At the r2SCAN meta-GGA level, diffusion of interstitial vanadium in titanium carbide (TiC) (Fm-3m) (remark: not checked against measurements) shows an activation energy for migration in three dimensions of 1.07 eV and a formation energy of the highest transition state for V migration, referenced to bulk V of 7.62 eV.
According to RPBE, diffusion of the Sn_Ta-V_Ta complex in theta-tantalum nitride (P-6m2) (path: the lowest for long-range travel) (remark: not checked against measurements) has a barrier height for migration of 3.95 eV.
At the r2SCAN meta-GGA level, V_Pd on PdSi(100) (MnP prototype, Si termination) (unreconstructed) (remark: this method missed its lab check on pure metals' adatoms; its lowest form is Si vacancy plus Si on Pd's site; another, rearranged cut of this plane is lower; this ideal face wouldn't be stable in equilibrium) shows an activation energy for migration along [010] of 1.24 eV, a saddle-point energy Esp for jumps parallel to [010], measured from the unreconstructed defect of 0.75 eV, an energy barrier to migration at right angles to [010] of 1.42 eV, a transition-state energy above the lowest-lying metastable state on the migration path across [010] of 1.06 eV and a saddle-point energy for hopping across [010], referenced to the unreconstructed defect of 0.94 eV.
At the r2SCAN meta-GGA level, Pd migration by the interstitial mechanism in hexagonal La2O3 (P-3m1) (path: the lowest for long-range travel within one plane, charge 0) (remark: not checked against measurements) shows a barrier height for migration of 0.12 eV.
According to r2SCAN meta-GGA, Co migration by the vacancy mechanism in HfB2 (P6/mmm) (on Hf's site, paired with a vacancy of Hf) (remark: not checked against measurements; an upper bound; activation energies built on it missed their lab check) has an Em in the (001) plane of 4.72 eV and an energy of the highest solute–vacancy exchange transition state above the lowest-energy solute–vacancy pair of 1.26 eV.
At the r2SCAN meta-GGA level, diffusion of interstitial K in anatase (titanium dioxide) (path: the lowest for long-range travel, charge +1) (remark: not checked against measurements) shows a barrier height for migration of 0.80 eV, an activation volume for migration (positive when the barrier increases with pressure) of 2.6 Å^3, a slope of migration energy vs. tensile biaxial strain in the (001) plane of -101 meV/%, a lowest (signed) strain coefficient of the migration energy among orientations, under uniaxial tension along [100] of -211 meV/% and an upper limit over orientations of the slope of hopping barrier versus tensile strain, uniaxial loading along [100] of 129 meV/%.
According to r2SCAN meta-GGA, diffusion of interstitial vanadium in diniobium nitride (Nb2N) (P-31m) (remark: not checked against measurements) has an Em in the (001) plane of 0.49 eV, an Em (3D), upper bound of 0.63 eV, a formation energy of the highest transition state for V migration, referenced to bulk V of 6.15 eV, a relative energy of the true interstitial configuration, referenced to the most stable configuration with the atom on a host site of 0.05 eV and an Em for the direct interstitial mechanism, solute never residing on a host site of 0.45 eV.
According to RPBE, diffusion of the pair of substitutional Ti and a vacancy on Ni sites in bulk CsCl-type NiAl (remark: not checked against measurements) has a migration energy (Em) of 2.47 eV.
According to RPBE on r2SCAN geometries, Ni diffusion by exchange with a vacancy in molybdenum monocarbide (MoC) (P-6m2) (substituting for Mo, as a complex with a vacant Mo site) (remark: not checked against measurements; activation energies built on it missed their lab check) has an Em in the (001) plane of 2.71 eV, an Em (3D), upper bound of 3.24 eV and an energy of the highest solute–vacancy exchange transition state above the lowest-energy solute–vacancy pair of 1.90 eV.
At the PBEsol on r2SCAN geometries level, diffusion of interstitial Fe in cobalt disilicide (CoSi2) (Fm-3m) (remark: not checked against measurements) shows an activation energy for migration in three dimensions of 3.07 eV and a formation energy of the highest transition state for Fe migration, referenced to bulk Fe of 2.09 eV.
At the PBEsol on r2SCAN geometries level, Sc diffusion by exchange with a vacancy in titanium disilicide (TiSi2) (Fddd) (substituting for Ti, as a complex with a vacant Ti site, axes ordered a < b < c) (remark: not checked against measurements; an upper bound; activation energies built on it missed their lab check) shows a diffusion barrier along [101] of 3.95 eV, an Em (3D), upper bound of 4.00 eV and an energy of the highest solute–vacancy exchange transition state above the lowest-energy solute–vacancy pair of 3.78 eV.
According to PBEsol on r2SCAN geometries, Ti migration by the vacancy mechanism in Ta2C (P-3m1) (on Ta's site, paired with a vacancy of Ta) (remark: not checked against measurements; activation energies built on it missed their lab check) has an Em in the (001) plane of 3.38 eV, an Em (3D), upper bound of 5.83 eV and an energy of the highest solute–vacancy exchange transition state above the lowest-energy solute–vacancy pair of 2.65 eV.